The Si$_{\mathrm{Sn}}$ (q = 0) defect in Sn$_2$Si$_5$Ge$_7$ (Imm2) (supercell of 28 atoms) was studied in PBE, where its calculated largest spacing between adjacent energy levels near the Fermi level equals 0.318 eV and its calculated HOMO-LUMO gap equals 0.318 eV.
The V$_{\mathrm{S}}$ (q = 0) defect (site 2 of 3) in a sheet of ZrSSe (supercell of 24 atoms) was studied in PBE (remark: doubtful: the moment doesn't fit the electron count, so bands are partly filled on this k-mesh), where its calculated largest spacing between adjacent energy levels near the Fermi level equals 1.072 eV and its calculated HOMO-LUMO gap equals 0.000 eV.
ordered Mg$_{0.5}$Cd$_{0.5}$S (I-42d) was studied in HSE06@PBE, where its calculated largest spacing between adjacent energy levels near the Fermi level equals 3.119 eV and its calculated HOMO-LUMO gap equals 3.119 eV.
The Br$_{\mathrm{Se}}$ defect (site 2 of 2) in KSbSe$_2$ (P2/c) (1 out of 16) was studied in PBE, where its calculated largest spacing between adjacent energy levels near the Fermi level equals 0.822 eV and its calculated HOMO-LUMO gap equals 0.000 eV.
Within HSE03, the Fe$_{\mathrm{Mg}}$ (q = 0) defect in MgFe$_2$O$_4$ (I4$_1$/amd) (supercell of 28 atoms) is found to have a calculated largest spacing between adjacent energy levels near the Fermi level of 1.533 eV, a calculated HOMO-LUMO gap of 0.000 eV, a total spin moment per cell of 4 μB and a highest spin moment of any atom of 4.200 μB.
As measured, undoped SiO2 (quartz, P3121) has a band gap of 9.0 eV (approximate). The N$_{\mathrm{O}}$ defect in low quartz (SiO$_2$) (x_N = 5.56%) was studied in PBEsol, where its calculated largest spacing between adjacent energy levels near the Fermi level equals 4.089 eV and its calculated HOMO-LUMO gap equals 0.743 eV.
Within GFN1-xTB (tight binding), Ge$_5$Si$_9$ (R3m) is found to have a calculated largest spacing between adjacent energy levels near the Fermi level of 0.353 eV and a calculated HOMO-LUMO gap of 0.353 eV.
Measurements on undoped Ga2O3 (α, corundum, R-3c) find a band gap of 5.1 eV. The N$_{\mathrm{O}}$ defect in alpha-Ga$_2$O$_3$ (x_N = 16.7%) was studied in r²SCAN, where its calculated largest spacing between adjacent energy levels near the Fermi level equals 1.253 eV and its calculated HOMO-LUMO gap equals 1.117 eV.
Within PBEsol, the Ge$_{\mathrm{Al}}$ defect (site 1 of 2) in Al$_2$B$_3$N$_5$ (Cm) (1 out of 6) is found to have a calculated largest spacing between adjacent energy levels near the Fermi level of 2.506 eV and a calculated HOMO-LUMO gap of 0.000 eV.
RhF3 (R-3c) was studied in HSE06@PBE, where its calculated largest spacing between adjacent energy levels near the Fermi level equals 2.619 eV and its calculated HOMO-LUMO gap equals 2.619 eV.
Within PBE, Zn substituting for Al in ScGa2AlO6 (R3) (1 in 4) is found to have a calculated largest spacing between adjacent energy levels near the Fermi level of 3.459 eV and a calculated HOMO-LUMO gap of 0.000 eV.
Within LDA, the Zn$_{\mathrm{Ga}}$ defect in CdInGaSe$_4$ (I-4) (1 out of 5) is found to have a calculated largest spacing between adjacent energy levels near the Fermi level of 0.875 eV and a calculated HOMO-LUMO gap of 0.000 eV.
Within PBE, NaInW$_2$O$_8$ (P2) is found to have a calculated largest spacing between adjacent energy levels near the Fermi level of 3.118 eV and a calculated HOMO-LUMO gap of 3.118 eV.
Within PBE, a neutral Sn vacancy (site 1 of 3) in HfSn3O8 (Pmmm) (24-atom cell) is found to have a calculated largest spacing between adjacent energy levels near the Fermi level of 1.357 eV and a calculated HOMO-LUMO gap of 0.000 eV.
Within AM05, wulfenite (PbMoO4) (I41/a) is found to have a calculated largest spacing between adjacent energy levels near the Fermi level of 2.710 eV and a calculated HOMO-LUMO gap of 2.710 eV.
InGaAlAs$_3$ (Imm2) was studied in PBEsol+D3(BJ), where its calculated largest spacing between adjacent energy levels near the Fermi level equals 0.413 eV and its calculated HOMO-LUMO gap equals 0.413 eV.
InAlO$_3$ (Imma) was studied in PBE+D4, where its calculated largest spacing between adjacent energy levels near the Fermi level equals 1.726 eV and its calculated HOMO-LUMO gap equals 1.726 eV.
Within r²SCAN, Cu substituting for Mg (site 1 of 2) in MgS (P63mc) (1 in 16) is found to have a calculated largest spacing between adjacent energy levels near the Fermi level of 3.209 eV and a calculated HOMO-LUMO gap of 0.000 eV.
Within HSE06, the Mg$_{\mathrm{Pb}}$ (q = 0) defect in MgPbO$_2$ (P4/nmm) (supercell of 32 atoms) is found to have a calculated largest spacing between adjacent energy levels near the Fermi level of 3.096 eV and a calculated HOMO-LUMO gap of 3.096 eV.
Within PBEsol, the V$_{\mathrm{N}}$ (q = 0) defect (site 7 of 8) in ordered Sn$_{0.5}$Ge$_{2.5}$N$_4$ (Pm) (supercell of 28 atoms) is found to have a calculated largest spacing between adjacent energy levels near the Fermi level of 0.333 eV and a calculated HOMO-LUMO gap of 0.000 eV.
As measured, Al0.5In0.5N (alloy, wurtzite, P63mc) has an optical gap of 2.56 eV (film, sputtered on sapphire, degenerate n-type 10^20-10^21 cm-3, Burstein-Moss shifted). A neutral Al vacancy (site 2 of 2) in InAlN2 (P3m1) (32-atom cell) was studied in PBEsol (remark: doubtful: the moment doesn't fit the electron count, so bands are partly filled on this k-mesh), where its calculated largest spacing between adjacent energy levels near the Fermi level equals 0.447 eV and its calculated HOMO-LUMO gap equals 0.000 eV.
The As$_{\mathrm{P}}$ (q = 0) defect (site 1 of 2) in Ga$_6$P$_2$As$_3$Sb (P3m1) (supercell of 36 atoms) was studied in PBEsol0 (remark: doubtful), where its calculated largest spacing between adjacent energy levels near the Fermi level equals 0.821 eV and its calculated HOMO-LUMO gap equals 0.821 eV.
The O$_{\mathrm{H}}$ defect (3-fold site) in ordered Sr$_{0.5}$Ca$_{0.5}$H$_2$ (Pmn2$_1$) (x_O = 6.25%) was studied in PBE+D3(BJ), where its calculated largest spacing between adjacent energy levels near the Fermi level equals 2.847 eV and its calculated HOMO-LUMO gap equals 0.000 eV.
Experiment gives undoped GeO2 (hexagonal, quartz type, P3121) a band gap of 6.6 eV. Within PBE, the N$_{\mathrm{O}}$ defect in alpha-quartz GeO$_2$ (P3$_1$21) (1 out of 18) is found to have a calculated largest spacing between adjacent energy levels near the Fermi level of 1.749 eV and a calculated HOMO-LUMO gap of 1.217 eV.